Simulation summary

Task: estimate the rev-vdW-DF2//r2SCAN+rVV10 result for the reaction O-H* + IMe → O* and (IMe·H)* (IMe = 1,3-dimethylimidazol-2-ylidene) on OH-terminated amorphous HfO2 (6.7 OH nm⁻²) (1.19 nm² supercell) (remark: not checked against measurements; one patch of a glass that a learned potential made).
Answer: reaction energy (from the separated reactants to the adsorbed products, with the surface annealed) -1.41 eV

Task: estimate the rev-vdW-DF2 result for substitutional W on the Mo site next to Te vacancy in freestanding 2H-MoTe2 monolayer (remark: not checked against measurements).
Answer: formation energy when neutral (from bcc W, bcc Mo and solid Te) 2.94 eV